Calculated properties

transition-state theory on PBEsol predicts that a single Cu adatom at a B-type step on Cu(111) with Mn in every other edge site (remark: the same calculation in r2SCAN+rVV10 missed its lab check on barriers; the added element's arrangement is assumed) has a k$_{hop}$,down per path (T = 25 °C) of 190 s⁻¹, a k$_{hop}$,down per path (T = 100 °C) of 21000 s⁻¹, a k$_{hop}$,down per path (T = 250 °C) of 4.3e+06 s⁻¹ and a k$_{hop}$,down per path (T = 400 °C) of 8.2e+07 s⁻¹.